Computed values

compound, system, functional, remark, energy of the transition state relative to the gas-phase reactant [eV]
reaction Ru(PhEt)(chd)* → Ru(cyclo[CH2CHCHCHCHCH])(PhEt)* + H* on Ru(0001) precovered with 7.5 NH per nm², "1.59 nm² cell, PhEt: ethylbenzene, chd: 1,3-cyclohexadiene", RPBE//rev-vdW-DF2, any barrier to entering the layer is left out, 1.76